Sc4RhCu2In (R-3m) (at 16 GPa) was studied in r²SCAN, where its volume change equals -11.76 %.
In2Al5P3As4 (R3m) (at 3 GPa) was studied in r²SCAN, where its volume change equals -3.610 %.
mu-Nb6Co7 (R-3m) (at 5 GPa) was studied in r²SCAN, where its volume change equals -4.487 %.
Sb3Ga3N5As (P3m1) (at 3 GPa) was studied in r²SCAN+D3(BJ), where its volume change equals -6.359 %.
CH6BF4N3 (R3m) (at 2 GPa) was studied in HSE06+D3, where its volume change equals -9.172 %.
Within GGA-PBEsol, CoNi4Al5 (P3m1) (at 8 GPa) is found to have a volume change of -4.931 %.
Within HSE, LiAlO2 (P6_3/mmc) (at 4 GPa) is found to have a volume change of -2.508 %.
NiCu3Al (I4mm) (at 5 GPa) was studied in r²SCAN, where its volume change equals -2.843 %.